We ran isotropic Eliashberg theory in r2SCAN on B3V in R-3m (spin-orbit: if heavy) and found that its isotropic Migdal–Eliashberg critical temperature is 5.3 K.
We ran r²SCAN on chalcopyrite MgP2Si (temperature: 300) and found that its κL along c at 300 K (r2SCAN-BTE) is 26.07 W/mK.